First-principles data

Calculations on Hf substituting for Ta in Ta4Mo5 [I4/mmm] (1 in 12) with HISS yield an electronic density of states near the Fermi level (within about 0.4 eV) of 0.570 states/eV per atom.
Calculations on Pd substituting for Ir in IrAl3 [P63/mmc] (25% Pd) with HISS yield an electronic density of states near the Fermi level (within about 0.4 eV) of 0.177 states/eV per atom.